Simulation summary

formula	space group	method	result
rhombohedral O6ScY3	R3, No. 146	r²SCAN	density 4.92 g/cm³; energy above competing phases 61 meV/atom; cohesive energy 7.15 eV/atom
monoclinic CoRhTe6Zr	P21/m, No. 11	r2SCAN+rVV10	density 7.39 g/cm³; energy above competing phases 35 meV/atom; cohesive energy 4.08 eV/atom; states at Fermi level 0.25 per eV per atom